* Zr-Nb compound Zr2Nb in P4/nmm, (001)-oriented surface, 11.3 Å film: HSE06 hybrid DFT theoretical bandgap 0.00 eV
* Sc6Ga2N (scandium gallium nitride) in Fm-3m: PET-MAD-S 1.6 (machine-learned potential) mean atomic volume 18.8 Å³/atom
* ZrW2MoN2 in P4mm: PET-OMat-S (machine-learned potential) modulus of rigidity (Hill average) 43.20 GPa, VRH Young's modulus 121.8 GPa, c11 360.9 GPa, c12 272.7 GPa, c13 204.3 GPa, c33 195.4 GPa
* Tl2SnF2Cl4 in C2/m: PBEsol0 theoretical width of the largest electronic gap close to E_F 4.675 eV, theoretical ε(lowest unoccupied) − ε(highest occupied) 4.675 eV
* NbMn2S6 in C2/m, sheet, 1 layer: r2SCAN+D3(BJ) formation enthalpy -0.91 eV atom⁻¹
* Y6Zn5Sn in Immm, neutral B interstitial, 24-atom cell: GGA-PBEsol maximum host-atom displacement 0.240 Å
* CsCl-type TiRu: r2SCAN meta-GGA DOS near E_F (about ±0.4 eV) 0.244 states/eV per atom
* Zn4SSe3 in P-4m2, Al on the Zn site (AlZn) (next to 4 Se), 1 in 16: PET-OMat-S (machine-learned potential) ΔE_sub 0.33 eV
* La2GeI2 in R-3m, 2D slab, 2 layers: PBEsol+D3(BJ) cleavage energy 0.51 J m-2
* Ag-Pd-Sn compound Ag2PdSn in P-6m2, (11-20)-oriented surface, 9.0 Å film: GGA-PBEsol DOS near E_F (about ±0.2 eV) 0.541 states/eV per atom
* Sc6Te5BrS6 in C2/m, close pair: r2SCAN meta-GGA DOS near E_F (about ±0.4 eV) 0.245 states/eV per atom, defect–defect interaction energy (negative if attractive) -1.159 eV
* CuAl2-type Ta2Ni in I4/mcm, Ru on the Ni site (RuNi), 1 in 8: r2SCAN meta-GGA DOS near E_F (about ±0.4 eV) 0.835 states/eV per atom
* Ca3Cu2O4Br2 in I4/mmm, neutral Ca interstitial (Ca_{i}), 33-atom cell: HSE06+D3(BJ) DOS near E_F (about ±0.4 eV) 0.082 states/eV per atom
* Ag3SbTe4 in Pmn2_1, Sn on the Sb site (SnSb), 1 in 4: optB88-vdW (remark: doubtful: it includes the strain energy of another functional's geometry) ΔE_sub -0.74 eV
* Ta-Nb-Ru-Cu compound Ta2NbRu2Cu, film, in (110) orientation,, about 8 Å thick, with Ni for the outermost Ru: GGA-PBEsol average nearest-neighbor distance 2.503 Å, geometric thickness (center to center of the outermost atoms) 6.632 Å, nearest-neighbor distance between a substituted site and the rest of the film 2.386 Å
* β-Ti3Au, Fe on the Ti site (FeTi), 1 in 24: AM05 (remark: doubtful: it includes the strain energy of another functional's geometry) ΔE_sub 0.49 eV
* Zr3S2Se4, neutral S antisite on the Se site (SSe) (site 2 of 2) in a sheet, 27-atom cell, from the pure elements: DFT-LDA (remark: doubtful: it includes the strain energy of another functional's geometry) energy of formation -0.49 eV
* Cd3S2Se in Fdd2: r2SCAN meta-GGA formation enthalpy -0.80 eV atom⁻¹
* Co-Cu-Al compound Co2CuAl3 in P4/mmm, (101)-oriented surface, 8.1 Å film: r2SCAN meta-GGA spin polarization around the Fermi energy 13.71 %, max. atomic spin moment m_s 1.575 μ_B
* trirutile-type magnesium tantalate, P on the O site (PO) (site 2 of 2), 1 in 24: r2SCAN meta-GGA total spin magnetic moment of the cell 1 μ_B, max. atomic spin moment m_s 0.469 μ_B
* TiNb3C3 (titanium niobium carbide) in R3m, neutral C-site vacancy (VC) (site 2 of 3), 28-atom cell, from the pure elements: r2SCAN meta-GGA energy of formation 1.79 eV
* Mn2Ni9Sb in P4/mmm: GGA-PBEsol DOS near E_F (about ±0.4 eV) 0.997 states/eV per atom, spin polarization around the Fermi energy 9.34 %, max. atomic spin moment m_s 3.149 μ_B
* YbNi2Si2 (ytterbium nickel silicide) in I4/mmm, (100)-oriented surface, 3.9 Å film: GGA-PBEsol γ_surf 1.79 J m-2
* Sc-Zr-Ag compound Sc2Zr2Ag in I4/mmm: r2SCAN+D3(BJ) mean atomic volume 21.6 Å³/atom